Task: estimate the DFT-r2SCAN result for tetragonal As1 Gd2 O8 V1 (No. 119).
Answer: gravimetric capacity when filled with Li 47 mAh/g, V_avg for Li intercalation 1.06 V and largest linear strain of the host on filling with lithium 1.5 %

Q: What does r2SCAN+U give for alpha-quartz-type iron(III) phosphate?
A: The gravimetric capacity when filled with Li is 170 mAh/g and the V_avg for Li intercalation is 3.17 V.